DFT results

V3Li5Te7O30 in P1 was studied in r2SCAN meta-GGA (remark: the magnetic order is undecided), where its largest atomic moment equals 0.74 μB, its magnetisation equals 0.00 T and its lead of parallel spins over the best other order equals -1 meV per magnetic atom.

Within r²SCAN+U, CoMnF6 in C2/c is found to have a largest atomic moment of 3.24 μB, a magnetisation of 0.00 T and a lead of parallel spins over the best other order of -73 meV per magnetic atom.

Within HSE06 hybrid DFT, VMnO3 in P1 is found to have a largest atomic moment of 4.14 μB and a magnetisation of 1.36 T.

CuLiO2 in R-3m was studied in DFT (PBEsol), where its largest atomic moment equals 0.91 μB, its magnetisation equals 0.00 T and its lead of parallel spins over the best other order equals -29 meV per magnetic atom.

Within r2SCAN meta-GGA, SnCo2Y in Fm-3m is found to have a largest atomic moment of 1.48 μB, a magnetisation of 0.00 T, a size of the spin polarisation at Fermi level of 0.0 % and a lead of parallel spins over the best other order of -123 meV per magnetic atom.

Within r²SCAN+U, Ni2NaSbO6 in P312 is found to have a largest atomic moment of 1.65 μB, a magnetisation of 0.00 T and a lead of parallel spins over the best other order of -2 meV per magnetic atom.

WMnB2 in Pmc21 was studied in DFT (PBE), where its largest atomic moment equals 1.85 μB, its magnetisation equals 0.00 T, its size of the spin polarisation at Fermi level equals 0.0 % and its lead of parallel spins over the best other order equals -4 meV per magnetic atom.

Within r2SCAN meta-GGA, MnFeO2(OH)2 in Fdd2 is found to have a largest atomic moment of 3.78 μB and a magnetisation of 0.00 T.

PtGd2Ge in Amm2 was studied in r2SCAN meta-GGA, where its largest atomic moment equals 7.08 μB, its magnetisation equals 0.00 T, its size of the spin polarisation at Fermi level equals 10 % and its lead of parallel spins over the best other order equals -7 meV per magnetic atom.

Within r²SCAN+U, Mo2FeMgO8 in C2/m is found to have a largest atomic moment of 3.42 μB, a magnetisation of 0.00 T and a lead of parallel spins over the best other order of -2 meV per magnetic atom.

Within r2SCAN meta-GGA, EuPt2Sb in P63/mmc is found to have a largest atomic moment of 6.68 μB, a magnetisation of 0.92 T, a size of the spin polarisation at Fermi level of 67 % and a lead of parallel spins over the best other order of -5 meV per magnetic atom.

AlCoNb in Cmcm was studied in r2SCAN meta-GGA, where its largest atomic moment equals 1.56 μB, its magnetisation equals 0.49 T, its size of the spin polarisation at Fermi level equals 19 % and its lead of parallel spins over the best other order equals 13 meV per magnetic atom.

PdAgO3 in Cmmm was studied in r2SCAN meta-GGA (remark: the magnetic order is undecided), where its largest atomic moment equals 0.20 μB, its magnetisation equals 0.06 T, its size of the spin polarisation at Fermi level equals 18 % and its lead of parallel spins over the best other order equals 1 meV per magnetic atom.

Within r2SCAN meta-GGA, CoMnNdSiC in C2/m (remark: 4f moments left out) is found to have a largest atomic moment of 2.58 μB, a magnetisation of 0.00 T, a size of the spin polarisation at Fermi level of 0.0 % and a lead of parallel spins over the best other order of -52 meV per magnetic atom.

Within r2SCAN meta-GGA, Rh11Eu2H6 in P4/mmm (remark: the magnetic order is undecided) is found to have a largest atomic moment of 6.66 μB, a magnetisation of 0.63 T, a size of the spin polarisation at Fermi level of 25 % and a lead of parallel spins over the best other order of 2 meV per magnetic atom.

Within r2SCAN meta-GGA, CuSrF4 in I4/mcm is found to have a largest atomic moment of 0.76 μB, a magnetisation of 0.00 T and a lead of parallel spins over the best other order of -1 meV per magnetic atom.

Ir3Ni3WTa in P-6m2 was studied in r2SCAN meta-GGA, where its largest atomic moment equals 0.20 μB, its magnetisation equals 0.09 T, its size of the spin polarisation at Fermi level equals 9 % and its lead of parallel spins over the best other order equals 1 meV per magnetic atom.

LaYNiMnO6 in P21 was studied in r2SCAN meta-GGA (remark: the magnetic order is undecided), where its largest atomic moment equals 2.60 μB, its magnetisation equals 0.52 T and its lead of parallel spins over the best other order equals 0.0 meV per magnetic atom.

Within r²SCAN+U, AlFeLi2O4 in C2221 is found to have a largest atomic moment of 3.80 μB, a magnetisation of 0.00 T and a lead of parallel spins over the best other order of -5 meV per magnetic atom.

Within r2SCAN meta-GGA, VCuO3 in Im-3 is found to have a largest atomic moment of 0.53 μB, a magnetisation of 0.00 T and a size of the spin polarisation at Fermi level of 100 %.

Within r²SCAN+rVV10, gadolinium oxide chloride in R-3m is found to have a largest atomic moment of 6.86 μB, a magnetisation of 0.00 T and a lead of parallel spins over the best other order of -4 meV per magnetic atom.

Within r²SCAN+U, lithium chromate(V) in Pmn21 is found to have a largest atomic moment of 0.79 μB, a magnetisation of 0.14 T and a lead of parallel spins over the best other order of 1 meV per magnetic atom.

Within r2SCAN meta-GGA, Cu3Li3O4 in Cmmm is found to have a largest atomic moment of 0.48 μB, a magnetisation of 0.00 T and a lead of parallel spins over the best other order of -60 meV per magnetic atom.

Within r2SCAN meta-GGA, Co5LaAs3 in Cmcm is found to have a largest atomic moment of 1.32 μB, a magnetisation of 0.45 T, a size of the spin polarisation at Fermi level of 46 % and a lead of parallel spins over the best other order of 25 meV per magnetic atom.

RuScPb2O6 in C2/m was studied in r2SCAN meta-GGA, where its largest atomic moment equals 1.47 μB, its magnetisation equals 0.00 T and its lead of parallel spins over the best other order equals -75.9 meV per magnetic atom.

Measurements on MnO (Fm-3m) find an ordered moment of 5 μB (for Mn, neutron diffraction). Within r²SCAN+U, wurtzite MnO in P63mc is found to have a largest atomic moment of 4.01 μB, a magnetisation of 0.00 T and a lead of parallel spins over the best other order of -139 meV per magnetic atom.

vanadium(IV) oxide in P21/c was studied in r²SCANh, where its largest atomic moment equals 0.78 μB, its magnetisation equals 0.36 T and its lead of parallel spins over the best other order equals 11 meV per magnetic atom.

VMn2F6 in P-31m was studied in r2SCAN meta-GGA, where its largest atomic moment equals 4.23 μB, its magnetisation equals 0.73 T and its lead of parallel spins over the best other order equals -17 meV per magnetic atom.

Mn2MoGa in I4/mmm was studied in r2SCAN meta-GGA, where its largest atomic moment equals 3.51 μB, its magnetisation equals 0.00 T, its size of the spin polarisation at Fermi level equals 0.0 % and its lead of parallel spins over the best other order equals -30.6 meV per magnetic atom.

BeEuCl4 in I41/amd was studied in r2SCAN meta-GGA, where its largest atomic moment equals 6.90 μB, its magnetisation equals 0.54 T and its lead of parallel spins over the best other order equals 0.0 meV per magnetic atom.

Within r²SCAN+U, FeRhF6 in R-3 is found to have a largest atomic moment of 4.06 μB, a magnetisation of 0.60 T and a lead of parallel spins over the best other order of 4 meV per magnetic atom.

OsRhLi4O6 in C2 was studied in r2SCAN meta-GGA, where its largest atomic moment equals 1.37 μB, its magnetisation equals 0.00 T and its lead of parallel spins over the best other order equals -3 meV per magnetic atom.